First-principles data

Within SevenNet-0 (machine-learned potential), HfTa2W4N7 in C2/m is found to have a lowest optical phonon frequency at Γ (imaginary shown as negative) of -143.7 cm^-1.

GeSi3 in Fmm2 (-1.5% uniaxial strain along [001]) was studied in SevenNet-l3i5 (machine-learned potential), where its lowest optical phonon frequency at Γ (imaginary shown as negative) equals 152.0 cm^-1.

Within PET-MAD-S 1.6 (machine-learned potential), Al2Cu in P-3m1 (uniaxial [1-100] strain of +0.5%) is found to have a lowest optical phonon frequency at Γ (imaginary shown as negative) of 156.5 cm^-1.

Within EAM (force field), ZrCo2 in Fd-3m is found to have a lowest optical phonon frequency at Γ (imaginary shown as negative) of 105.1 cm^-1.

Within PET-OMAD-S (machine-learned potential), Zr3Si3N8 in R3 is found to have a lowest optical phonon frequency at Γ (imaginary shown as negative) of 114.9 cm^-1.

Within PBEsol+D3(BJ), LuAl3O6 in R3 is found to have a lowest optical phonon frequency at Γ (imaginary shown as negative) of 148.9 cm^-1.

cobalt monoselenide (CoSe) in P6_3/mmc (under 1.5 GPa) was studied in DFT-PBE, where its lowest optical phonon frequency at Γ (imaginary shown as negative) equals 98.21 cm^-1.

Within PBE+D3(BJ), indium(III) nitride (InN) (+2.25% shear deformation between [11-20] and [0001]) is found to have a lowest optical phonon frequency at Γ (imaginary shown as negative) of 78.51 cm^-1.

Within DFT-PBEsol, PbSiGe2 in P-4m2 is found to have a lowest optical phonon frequency at Γ (imaginary shown as negative) of 48.52 cm^-1.

SnF2 in P41212 (+0.8% uniaxial strain along [100]) was studied in DFT-PBE, where its lowest optical phonon frequency at Γ (imaginary shown as negative) equals 31.43 cm^-1.

Experiment gives TiO2 (phase not stated) a refractive index of 2.9 (at 488 nm, 298 K). Experiment gives TiO2 (rutile, P42/mnm) an electronic permittivity of 7.37 (weighted mean over directions) and a size of the birefringence of 0.287 (visible). fluorite titania was studied in DFT-PBE, where its lowest optical phonon frequency at Γ (imaginary shown as negative) equals -78.94 cm^-1, its ⟨ε_∞⟩ equals 9.773, its long-wavelength refractive index n_∞ averaged over polarisation directions equals 3.126 and its linear birefringence (e-ray index minus o-ray index) equals 0.000.

Within DFT-PBE, Ti2CN in P-3m1 is found to have a lowest optical phonon frequency at Γ (imaginary shown as negative) of 233.7 cm^-1.